DFT results

Q: What does r2SCAN give for a neutral V-on-Cr antisite in TiV2Cr [P4/mmm] (32-atom cell)?
A: The mean outward NN displacement Δr around the defect is 0.046 Å and the largest host-atom relaxation distance is 0.060 Å.

Q: What does r2SCAN give for the neutral V$_\text{C}$ defect in Ti$_{6}$CO$_{2}$ [Pnnm] (supercell of 36 atoms)?
A: The mean outward NN displacement Δr around the defect is 0.035 Å and the largest host-atom relaxation distance is 0.077 Å.

Task: estimate the HSE06 result for a neutral Te vacancy in LaTeO4F [C2/m] (28-atom cell).
Answer: mean outward NN displacement Δr around the defect -0.531 Å and largest host-atom relaxation distance 2.364 Å

Q: What does r2SCAN give for the neutral La$_\text{Ni}$ defect (6-fold site) in lanthanum zirconium nickel boride LaZrNi$_{8}$B$_{2}$ [P6/mmm] (supercell of 36 atoms)?
A: The mean outward NN displacement Δr around the defect is 0.116 Å and the largest host-atom relaxation distance is 0.229 Å.

Q: What does r2SCAN give for the neutral Y$_\text{Li}$ defect (site 2 of 2) in lithium yttrium scandium selenide Li$_{2}$YScSe$_{4}$ [P2/m] (supercell of 32 atoms)?
A: The mean outward NN displacement Δr around the defect is 0.032 Å and the largest host-atom relaxation distance is 0.184 Å.

Q: What does PBEsol give for the neutral V$_\text{Ga}$ defect (site 1 of 2) in gallium aluminum arsenide Ga$_{4}$Al$_{3}$As$_{7}$ [C2] (supercell of 28 atoms)?
A: The mean outward NN displacement Δr around the defect is -0.285 Å and the largest host-atom relaxation distance is 0.342 Å.

Task: estimate the r2SCAN result for the neutral V$_\text{Cu}$ defect in intermetallic PtPd$_{4}$Cu$_{4}$ [I4/mmm] (supercell of 27 atoms).
Answer: mean outward NN displacement Δr around the defect -0.013 Å and largest host-atom relaxation distance 0.030 Å

Q: What does r2SCAN+D3(BJ) give for a neutral In-on-Hf antisite (site 1 of 2) in CuInHf2O6 [R3] (40-atom cell)?
A: The mean outward NN displacement Δr around the defect is 0.081 Å and the largest host-atom relaxation distance is 0.167 Å.

Q: What does r2SCAN give for a neutral Ni vacancy (site 3 of 3) in PtNi3 [I4/mmm] (32-atom cell)?
A: The mean outward NN displacement Δr around the defect is -0.020 Å and the largest host-atom relaxation distance is 0.039 Å.

Q: What does HSE06 give for the neutral V$_\text{Ti}$ defect in lead titanium oxide PbTi$_{2}$O$_{5}$ [Pmmn] (supercell of 32 atoms)?
A: The mean outward NN displacement Δr around the defect is 0.302 Å and the largest host-atom relaxation distance is 1.029 Å.

Q: What does r2SCAN give for the neutral Hf$_\text{Ga}$ defect in hafnium titanium gallium antimonide Hf$_{3}$Ti$_{7}$Ga$_{3}$Sb$_{3}$ [P$\bar{6}$2m] (supercell of 32 atoms)?
A: The mean outward NN displacement Δr around the defect is 0.033 Å and the largest host-atom relaxation distance is 0.254 Å.

Q: What does HSE06 give for a neutral Mg vacancy in Mg3BN3 [P63/m] (28-atom cell)?
A: The mean outward NN displacement Δr around the defect is 0.104 Å and the largest host-atom relaxation distance is 0.569 Å.

Task: estimate the r2SCAN result for the neutral V$_\text{K}$ defect (12-fold site) in potassium iodate [R3] (supercell of 40 atoms).
Answer: mean outward NN displacement Δr around the defect 0.220 Å and largest host-atom relaxation distance 0.424 Å

Q: What does r2SCAN give for the neutral V$_\text{Li}$ defect in lithium peroxide [P4$_{2}$/mnm] (supercell of 32 atoms)?
A: The mean outward NN displacement Δr around the defect is 0.047 Å and the largest host-atom relaxation distance is 0.306 Å.

Task: estimate the r2SCAN result for a neutral Ta vacancy in Ti5Ta2Pd [Fmm2] (32-atom cell).
Answer: mean outward NN displacement Δr around the defect -0.025 Å and largest host-atom relaxation distance 0.346 Å

Task: estimate the r2SCAN result for a neutral O vacancy (site 6 of 8) in CaLa3Ti4O12 [Pm] (40-atom cell).
Answer: mean outward NN displacement Δr around the defect -0.008 Å and largest host-atom relaxation distance 0.099 Å

Q: What does r2SCAN give for the neutral V$_\text{Te}$ defect (site 1 of 2) in Sc$_{8}$Si$_{3}$Te$_{4}$Se [R$\bar{3}$m] (supercell of 32 atoms)?
A: The mean outward NN displacement Δr around the defect is -0.044 Å and the largest host-atom relaxation distance is 0.059 Å.

Q: What does r2SCAN give for a neutral S vacancy (next to 1 Al, 1 Mg and 2 Ti) in Mg2Ti3AlS8 [R-3m] (28-atom cell)?
A: The mean outward NN displacement Δr around the defect is 0.121 Å and the largest host-atom relaxation distance is 0.358 Å.

Q: What does r2SCAN give for the neutral V$_\text{La}$ defect (site 2 of 2) in lanthanum copper selenide La$_{6}$CuSe$_{5}$ [C2/m] (supercell of 36 atoms)?
A: The mean outward NN displacement Δr around the defect is 0.048 Å and the largest host-atom relaxation distance is 0.239 Å.

Task: estimate the r2SCAN result for the neutral V$_\text{Ag}$ defect in palladium silver antimonide Pd$_{6}$AgSb [P4/mmm] (supercell of 32 atoms).
Answer: mean outward NN displacement Δr around the defect -0.042 Å and largest host-atom relaxation distance 0.047 Å

Task: estimate the r2SCAN result for the neutral V$_\text{Ru}$ defect in lithium magnesium ruthenium oxide Li$_{2}$MgRuO$_{4}$ [P2/m] (supercell of 32 atoms).
Answer: mean outward NN displacement Δr around the defect 0.224 Å and largest host-atom relaxation distance 0.259 Å

Task: estimate the r2SCAN result for the neutral V$_\text{Ga}$ defect in intermetallic BaMgZn$_{2}$Ga$_{2}$ [P$\bar{3}$m1] (supercell of 24 atoms).
Answer: mean outward NN displacement Δr around the defect 0.060 Å and largest host-atom relaxation distance 0.082 Å

Q: What does r2SCAN give for the neutral V$_\text{Hg}$ defect in cadmium mercury selenide CdHgSe$_{2}$ [I$\bar{4}$2d] (supercell of 32 atoms)?
A: The mean outward NN displacement Δr around the defect is -0.213 Å and the largest host-atom relaxation distance is 0.220 Å.

Task: estimate the r2SCAN result for the neutral V$_\text{Ge}$ defect (9-fold site) in strontium palladium germanide Sr$_{2}$PdGe$_{2}$ [C2/m] (supercell of 30 atoms) (remark: doubtful: the result may have an error that comes from the set-up or the analysis).
Answer: mean outward NN displacement Δr around the defect 0.228 Å

Q: What does r2SCAN give for the neutral V$_\text{Sb}$ defect (site 2 of 2) in gallium aluminum antimonide GaAlSb$_{2}$ [C222] (supercell of 24 atoms)?
A: The mean outward NN displacement Δr around the defect is -0.243 Å and the largest host-atom relaxation distance is 0.848 Å.

Q: What does r2SCAN give for the neutral Vac$_\text{Rb}$ defect in rubidium vanadium manganese fluoride Rb$_{2}$VMnF$_{6}$ [Fm$\bar{3}$m] (supercell of 30 atoms)?
A: The mean outward NN displacement Δr around the defect is 0.046 Å and the largest host-atom relaxation distance is 0.084 Å.

Task: estimate the r2SCAN result for the neutral Al$_\text{In}$ defect in indium gallium aluminum nitride In$_{2}$GaAl$_{2}$N$_{5}$ [I$\bar{4}$m2] (supercell of 50 atoms).
Answer: mean outward NN displacement Δr around the defect -0.219 Å and largest host-atom relaxation distance 0.231 Å

Task: estimate the r2SCAN result for the neutral V$_\text{Li}$ defect in lithium gallium manganese oxide LiGaMn$_{2}$O$_{6}$ [R3] (supercell of 40 atoms).
Answer: mean outward NN displacement Δr around the defect 0.044 Å and largest host-atom relaxation distance 0.053 Å

Task: estimate the r2SCAN result for the neutral V$_\text{Ta}$ defect in tantalum nickel arsenide TaNi$_{7}$As$_{2}$ [I4/mmm] (supercell of 50 atoms).
Answer: mean outward NN displacement Δr around the defect -0.074 Å and largest host-atom relaxation distance 0.115 Å

Q: What does PBEsol give for the neutral V$_\text{Sn}$ defect (next to 1 Ge and 3 Sn) in Sn$_{3}$Ge$_{2}$Si$_{2}$ [P1] (supercell of 28 atoms)?
A: The mean outward NN displacement Δr around the defect is -0.620 Å and the largest host-atom relaxation distance is 0.784 Å.

Task: estimate the r2SCAN result for the neutral V$_\text{Cu}$ defect (6-fold site) in manganese copper selenide Mn$_{3}$Cu$_{3}$Se$_{8}$ [R$\bar{3}$m] (supercell of 28 atoms).
Answer: mean outward NN displacement Δr around the defect -0.032 Å and largest host-atom relaxation distance 0.134 Å

Q: What does r2SCAN+D3(BJ) give for the neutral V$_\text{Br}$ defect (2-fold site) in RbTaSBr$_{4}$ [C2] (supercell of 28 atoms)?
A: The mean outward NN displacement Δr around the defect is 0.210 Å and the largest host-atom relaxation distance is 0.427 Å.